Simulation summary

1. bare Si(100) p(2×2) surface with tilted dimers, Cl atom (bonded to Si of the surface; one of 2 alike) of reacted SnCl4 (split into Cl2Sn (on Si) and 2 × Cl (on Si)), adsorbate coverage of 0.85 per nm²: r2SCAN+rVV10 (remark: other products may be lower) Cl(adsorbate)-Si(surface) bond distance 2.09 Å, perpendicular height above the outermost heavy atom of the adsorbate-free substrate 1.6 Å
2. NH2- and NH-covered beta-phase Si3N4(0001) (6.0 and 6.0 per nm², respectively), Cl atom (in ClHSi; bonded to Si) of the adsorbed product of the step N-SiH2Cl* + H → N-SiHCl* + H2 (earlier: SiH2Cl2 binds at N-H and loses Cl as HCl), adsorbate coverage of 0.67 per nm²: r2SCAN+rVV10 (remark: the product may have lower forms) Cl-Si bond distance 2.09 Å, perpendicular height above the outermost heavy atom of the adsorbate-free substrate 2.7 Å